Calculated properties

Task: estimate the HSE06 result for a neutral missing Ca atom (VCa) in As1 Ca1 Cu1 (space group P31m, #157) (27-atom cell, from the pure elements) (remark: doubtful: it includes the strain energy of another functional's geometry).
Answer: formation energy 3.9 eV

Task: estimate the r2SCAN+rVV10 result for a neutral missing Al atom (VAl) (5-fold site) in Al4 La1 (space group I4/mmm, #139) (25-atom cell, La-rich).
Answer: formation energy -0.1 eV